compound	symmetry	system	theory	remark	calculated band gap [eV]	experiment
ScB4Sb5	I-4	-	DD-RSH-CAM	-	0.98	-
TaAl2C2	C2/c	-	HSE12s	-	0.00	-
NbZr5C5	C2/m	-0.75% uniaxial deformation along [001]	HSEsol	-	0.00	-
Zn3Au5	P4/mmm	(001)-plane biaxial strain: +1.5%, cell clamped out of plane	HSE	-	0.00	-
GaPt2Pu2	P4/mbm	-	PBEsol+SOC	not the ground state	0.00	-
Pb2SiC	R3m	at 1 GPa	GGA-PBEsol	-	0.00	-
Bi3GaS3Te3	Pm	+2.4% biaxial strain in the (001) plane, other dimensions held	rev-vdW-DF2	-	0.46	-
Bi4Se3Te3	R3m	+1.6% uniaxial deformation along [11-20]	BEEF-vdW	-	0.38	-
HfLu2SrO6	R-3	+1% biaxial strain parallel to (0001)	HSE	-	5.47	-
WMo3Mg4N8	Imm2	-3% biaxial strain parallel to (001)	HSE	-	1.11	-
NiNb	Pmma	-	TM	-	0.00	-
C16H4Cl4N4	P-1	under 0.5 GPa pressure	DFT-LDA	-	1.59	-
TlLaSeTe	P-6m2	-	B3LYP	-	2.59	-
HgRbK3P2	R3m	-	TASK	-	2.60	-
Bi2STeH2	P-3m1	-	GGA-PBEsol	-	0.00	-
ZnMgO2	C2/m	(001)-plane biaxial strain: +3%, cell clamped out of plane	HSE	-	3.49	Mg0.5Zn0.5O (alloy): band gap = 4.5 eV (film, metastable solid solution)
B1 CdS	-	+3.6% biaxial strain parallel to (111)	revM11	-	5.63	unstrained CdS (greenockite, P63mc): band gap = 2.4 eV
PbAuSb	F-43m	-	HSE	-	0.00	-
Ni6FeHf	P4/mmm	+1% uniaxial deformation along [001]	PBEsol+DMFT	-	0.00	-
ZrSrO3	R-3	-	r2SCAN+rVV10	-	5.25	-
HgPb5Se3Te3	P3m1	-	r²SCAN	-	0.61	-
CdSr2BaTe4	P2/m	-	HSE	-	1.46	-
InWCl6	F-43m	-	HSE	-	0.00	-
SrO2	Pnma	-	HSE	-	4.45	-
SnSr2H8	C2/m	-1% biaxial strain parallel to (001)	DD-r2SCANH	-	4.13	-
Zr2TiHfO2	Pm	Pm chemical order, 46% hetero-pairs	HSE	-	0.00	-
NiAuIn	Imma	-0.8% uniaxial strain along [010]	r²SCAN	-	0.00	-
WFeS2Se2	C2/m	-	HSE	-	0.00	-
Al3PtNi2	P3m1	-0.5% biaxial strain parallel to (10-10)	HLE17	-	0.00	-
In6CoMn5	Immm	-	HSE12s	-	0.00	-
Cr2VTa5	I4/mmm	+1.5% biaxial strain parallel to (110)	HSEsol	-	0.00	-
HfO2	Pbcn	+0.75% uniaxial deformation along [001]	evGW@r2SCAN	-	7.26	unstrained HfO2 (amorphous): band gap = 5.7 eV (electron energy loss spectroscopy)